K4La3InO8 [R-3m] was studied in r2SCAN, where its basal-plane hole effective mass equals 1.7 mₑ and its c-axis hole mass m_h,c equals 5.3 mₑ. Ni3OF5 [P2/m] was studied in r2SCAN+U, where its effective hole mass parallel to b equals 1.2 mₑ. Within r2SCAN+U+rVV10, cerium iron chloride (CeFe2Cl8) [C2/m] is found to have a c-axis hole mass m_h,c of 5.5 mₑ and an effective hole mass parallel to b of 29 mₑ. the Rb-K-Mg-Sn compound Rb3KMg2Sn2 [Pm] was studied in r2SCAN, where its effective mass of holes at an angle of 6° to [10−1] equals 0.75 mₑ, its effective hole mass parallel to b equals 1.5 mₑ and its effective mass of holes at an angle of 7° to [101] equals 4.1 mₑ. LiP4N7 [C2/c] was studied in r2SCAN, where its c-axis hole mass m_h,c equals 0.50 mₑ. Within r2SCAN+rVV10, C13H18BrNO2S [P-1] is found to have an effective mass of holes at an angle of 14° to [101] of 12 mₑ and a hole mass 15° off the (010) normal of 17 mₑ. Within r2SCAN+rVV10, C16H14N4O2S [P-1] is found to have a m_h* (18° from b) of 4.8 mₑ, a m* of holes at 30° from the a-axis of 21 mₑ and an effective mass of holes at 15° to the ab-plane normal of 46 mₑ. Tl6Br3ClF2 [C2/m] was studied in r2SCAN+rVV10, where its effective mass of holes at 5° to the ab-plane normal equals 0.26 mₑ, its m* of holes at 5° from the a-axis equals 0.45 mₑ and its effective hole mass parallel to b equals 0.67 mₑ. Within r2SCAN+rVV10, RbPrIn2Br6 [R3] is found to have a basal-plane hole effective mass of 2.1 mₑ and a c-axis hole mass m_h,c of 20 mₑ. lithium iron oxide (Li4FeO4) [P-1] was studied in r2SCAN+U, where its effective mass of holes at an angle of 4° to [011] equals 1.9 mₑ, its effective mass of holes at 6° to the bc-plane normal equals 8.1 mₑ and its effective mass of holes at an angle of 26° to [01−1] equals 16 mₑ. Within r2SCAN+U+rVV10, CsHoMnCl6 [P312] is found to have a basal-plane hole effective mass of 9.9 mₑ and a c-axis hole mass m_h,c of 17 mₑ. Within r2SCAN+rVV10, sodium silver mercury chloride (Na2Ag2HgCl6) [C2/m] is found to have an effective mass of holes at 7° to the ab-plane normal of 1.6 mₑ, an effective hole mass parallel to b of 1.9 mₑ and a m* of holes at 7° from the a-axis of 6.4 mₑ. Within r2SCAN, RbTi2(PO4)3 [R-3c] is found to have a basal-plane hole effective mass of 2.6 mₑ and a c-axis hole mass m_h,c of 6.0 mₑ. Within r2SCAN, lead bismuth vanadium oxide (PbBiVO5) [C2/m] is found to have an effective mass of holes at 16° to the bc-plane normal of 0.75 mₑ, an effective hole mass along a direction tilted 16° from the c axis of 2.5 mₑ and an effective hole mass parallel to b of 5.7 mₑ. C18H16CdN14O2 [P-1] was studied in r2SCAN+rVV10, where its effective mass of holes at an angle of 8° to [111] equals 2.6 mₑ, its effective mass of holes at an angle of 20° to [10−1] equals 4.8 mₑ and its effective mass of holes at an angle of 20° to [01−1] equals 11 mₑ. Within r2SCAN, K2(HF)4(HF2)F [P21/c] is found to have a c-axis hole mass m_h,c of 22 mₑ. Pb4CdF10 [R-3m] was studied in r2SCAN, where its basal-plane hole effective mass equals 4.6 mₑ. Within r2SCAN+rVV10, CsCmS4 [P4/nbm] is found to have a basal-plane hole effective mass of 0.44 mₑ. Within r2SCAN+rVV10, C28H18Cl6 [P-1] is found to have an effective mass of holes at an angle of 3° to [01−1] of 1.7 mₑ and a m* of holes at 15° from the a-axis of 29 mₑ. BaAlSi5O2N7 [P1] was studied in r2SCAN, where its effective mass of holes at an angle of 14° to [01−1] equals 1.3 mₑ, its effective mass of holes at an angle of 8° to [1−1−1] equals 1.6 mₑ and its m* of holes at 13° from the a-axis equals 4.4 mₑ. potassium americium niobium oxide (KAmNb4O12) [Amm2] was studied in r2SCAN, where its effective hole mass parallel to b equals 3.1 mₑ, its c-axis hole mass m_h,c equals 3.5 mₑ and its hole effective mass along [100] equals 23 mₑ. Within r2SCAN+U, yttrium iron oxide (Y3FeO6) [Cmc2_1] is found to have a c-axis hole mass m_h,c of 3.8 mₑ, a hole effective mass along [100] of 9.5 mₑ and an effective hole mass parallel to b of 26 mₑ. Within r2SCAN+U, sodium iron tin fluoride (Na2FeSnF6) [P1] is found to have an effective mass of holes at an angle of 21° to [11−1] of 14 mₑ and an effective mass of holes at an angle of 24° to [1−1−1] of 33 mₑ. Within r2SCAN+rVV10, AcI2Cl [Cmcm] is found to have a c-axis hole mass m_h,c of 1.5 mₑ, an effective hole mass parallel to b of 2.1 mₑ and a hole effective mass along [100] of 3.4 mₑ. cerium plutonium nitride (Ce2PuN4) [Pbam] was studied in r2SCAN, where its c-axis hole mass m_h,c equals 0.87 mₑ and its hole effective mass along [100] equals 11 mₑ. IrSe2F [C2/m] was studied in r2SCAN, where its effective mass of holes at an angle of 5° to [10−1] equals 0.35 mₑ, its effective hole mass parallel to b equals 0.62 mₑ and its effective mass of holes at an angle of 14° to [101] equals 2.9 mₑ. Within r2SCAN+rVV10, Ba4As2S [I-42d] is found to have a basal-plane hole effective mass of 0.97 mₑ and a c-axis hole mass m_h,c of 0.99 mₑ. Within r2SCAN, sodium sulfide (Na2S5) [Pnma] is found to have an effective hole mass parallel to b of 1.3 mₑ, a hole effective mass along [100] of 2.7 mₑ and a c-axis hole mass m_h,c of 2.8 mₑ. strontium titanium oxide (Sr2Ti2O5) [Cc] was studied in r2SCAN+U, where its effective mass of holes at an angle of 14° to [10−1] equals 3.7 mₑ, its effective hole mass parallel to b equals 7.0 mₑ and its effective mass of holes at 29° to the ab-plane normal equals 10 mₑ. RbPTeO5 [P-1] was studied in r2SCAN, where its m* of holes at 11° from the a-axis equals 1.4 mₑ, its effective mass of holes at an angle of 14° to [111] equals 3.6 mₑ and its effective mass of holes at an angle of 4° to [01−1] equals 12 mₑ. K2(H6TeO6)(SeO4) [C2/c] was studied in r2SCAN, where its effective mass of holes at 7° to the bc-plane normal equals 14 mₑ, its effective hole mass along a direction tilted 7° from the c axis equals 21 mₑ and its effective hole mass parallel to b equals 32 mₑ. potassium copper thorium selenide (K2Cu2ThSe4) [C2/m] was studied in r2SCAN+rVV10, where its effective hole mass parallel to b equals 0.37 mₑ and its hole effective mass along [100] equals 3.0 mₑ.